DFT results

According to AM05, Ba2SrSn3O9 in P-3m1 (remark: doubtful: it includes the strain energy of another functional's geometry) has an enthalpy of mixing ΔH_mix from the Pm-3m end members BaSnO3 and SrSnO3 of 1.559 meV atom⁻¹.
According to LDA, K5AuPAs in P63mc has an a of 5.517 Å and a c lattice constant of 18.58 Å.
According to GGA-PBE, a neutral missing Co atom (v_Co) in Fe2CoAl in P4/mmm (32-atom supercell, elemental reference states) has an E_form of 1.56 eV.
At the vdW-DF level, TaW in Cmmm shows a calculated energy band gap of 0.00 eV.